Simulation summary

DFT-r2SCAN gives tetragonal CuCa<sub>2</sub>GaSe<sub>4</sub> (I-42m, no. 121) a heat of formation of -1.20 eV per atom. DFT (LDA) predicts that rhombohedral ZnSnO<sub>3</sub> (R3m, no. 160) ((0001) plane strained biaxially by +1.2%) has a lowest zone-center optical phonon frequency (negative if imaginary) of 123.7 cm⁻¹. Stillinger-Weber (force field) predicts that rhombohedral Zn<sub>5</sub>SSe<sub>2</sub>Te<sub>2</sub> (R3m, no. 160) has a B<sub>0</sub> of 87 GPa. DFT-PBEsol predicts that tetragonal PbTiO<sub>3</sub> (-0.8% axial strain in the [110] direction) has a theoretical band-gap energy of 1.66 eV. DFT-PBEsol predicts that Fe4CoPtNi4 (Pm) (+3% biaxial strain in the (001) plane) has a magnetic moment of 1.58 μB per atom. DFT-PBE predicts that orthorhombic CoAuFeGe<sub>2</sub> (Pmma, no. 51) has a largest local magnetic moment (spin contribution) of 2.210 μB. DFT-PBEsol predicts that tetragonal Fe<sub>6</sub>PtCo (P4/mmm, no. 123) (+3% (110) biaxial strain, out-of-plane dimension fixed) has a theoretical band-gap energy of 0.00 eV. DFT-PBE gives tetragonal BaSrZr<sub>2</sub>O<sub>6</sub> (P4/mmm, no. 123) a crystallographic density D<sub>x</sub> of 5.621 g/cm³, a nearest-neighbor distance averaged over all atoms of 2.267 Å, a cell length a of 4.205 Å, a unit-cell parameter c of 8.410 Å and a minimum nearest-neighbour distance for Zr of 2.073 Å.